| Crystal | Symmetry | Theory | Result | experiment |
|---|---|---|---|---|
| tetragonal Ag2MgGeTe4 | I-42m | HSE06 | calculated direct band gap 0.77 eV | - |
| triclinic AgBrF5 | P-1 | HSE06 | calculated direct band gap 2.50 eV | - |
| orthorhombic silver thioarsenate | Pmn21 | HSE06 | calculated direct band gap 1.73 eV; calculated energy gap including spin-orbit interaction 1.70 eV | - |
| orthorhombic Ag2HgSnSe4 | Pmn21 | HSE06 | calculated direct band gap 0.43 eV | - |
| BaGaAlTe4 | P4/nbm | HSE06 | calculated direct band gap 1.67 eV | - |
| tetragonal BiNiO4 | I41md | r2SCAN+U | calculated direct band gap 0.30 eV | - |
| rhombohedral ZnAlSbTe | R3m | HSE06 | calculated direct band gap 2.01 eV; calculated energy gap including spin-orbit interaction 1.77 eV | - |
| rhombohedral tristrontium aluminate | R-3 | HSE06 | calculated direct band gap 4.93 eV; calculated energy gap including spin-orbit interaction 4.91 eV | Sr3Al2O6 (Pa-3): band gap 6.3 eV |